Simulation summary

Formula; Case; Functional; Remark; Segregation energy of the defect from the Al3Sc lattice interior (negative = trapped at the boundary) [eV]
diffusion of the Sc vacancy along the coincidence interface of Al3Sc(111) with N-terminated wurtzite AlN(000-1); matched at 4:13 surface cells, rotated by 13.9°, AlN strained by 3.2% and 3.2%; DFT (PBEsol); "the same calculation in r2SCAN missed its lab check; an idealized interface"; -0.87